First-principles data

compound	system	method	result
bimolecular gas-phase insertion step GeH2 + WF6 → W(GeH2F)F5	-	ωB97X-D3(BJ)	first reactant's reacting W–F bond length 1.84 Å; Mayer bond order (MBO) of the reactive W–F bond in the first reactant 1.09; q(W) (Hirshfeld, reactant 1) 0.99 e
gas-phase ligand exchange WOF4 + HN(CH3)2 → WO(N(CH3)2)F3 + HF	-	ωB97X-D3(BJ)	first reactant's reacting W–F bond length 1.85 Å; Mayer bond order (MBO) of the reactive W–F bond in the first reactant 1.02; q(W) (Hirshfeld, reactant 1) 1.01 e; length of the reacting H–N bond in the second reactant 1.01 Å; MBO of the reacting H–N bond in reactant 2 0.98
the transition state of the gas-phase protolysis W(NH2)3F3 + NH3 → W(NH2)4F2 + HF	singlet path	ωB97X-D3(BJ)	interatomic distance R(W-F) of the cleaving bond 2.51 Å; Mayer bond order for the W-F bond being cleaved 0.30; interatomic distance R(H-N) of the cleaving bond 1.30 Å; Mayer bond order for the H-N bond being cleaved 0.45; interatomic distance R(W-N) of the incipient bond 2.12 Å; Mayer bond order of the developing tungsten–nitrogen bond 0.79